crystal & system & method & Ti–ligand alcohol O bond length [Å] & titanium–carboxyl oxygen bond length [Å] & Ti–O_oxo distance [Å] & smallest Ti–O bond length to a hydroxido ligand [Å] & d_max(Ti–OH) [Å] \\
\hline
TiO(C3H4O3)(OH)2²⁻ (aq) & distorted trigonal bipyramidal, singlet, ligand bound by 1 alcohol O and 1 carboxyl O; ligand, in any protonation state: L-lactate & B3LYP-D4/C-PCM with no outer waters & 1.947 & 2.163 & 1.690 & 1.924 & 1.947 \\